Calculated properties

SevenNet-0 (machine-learned potential) run on Hf₂O₈SiZr (P-42m, no. 111) finished: V/N = 10.7 Å³ per atom
GAM run on BiIn₂S (P4/mmm, no. 123) finished: lowest zone-center optical phonon frequency (negative if imaginary) = -109.2 1/cm